First-principles data

crystal; case; theory; remark; polarization reversal barrier [meV per formula unit]
wz-Al0.75Sc0.25N with a cation-site B concentration of 2.08%; no applied stress, one quasirandom Al35Sc12BN48 supercell, lowest-energy route found for polarity inversion of 48 f.u., path unconstrained; DFT (LDA); not checked against measurements; 65.7